Calculations on C13H12N2O in P-1 with r²SCAN+rVV10 yield a ΔH_f of -0.1 eV per atom. Calculations on tetragonal Ca2 Ga1 Ge3 Zn4 in No. 115 with DFT (r2SCAN) yield an ω_p of 4.60 eV, an rms electron group velocity at E_F of 9.22 ×10⁵ m/s, a ρλ of 23.8 ×10⁻¹⁶ Ω m², a smallest principal plasma frequency of 1.55 eV, a ħω_p (max) of 5.53 eV and a resistivity–mean free path product along the best axis of 16.9 ×10⁻¹⁶ Ω m².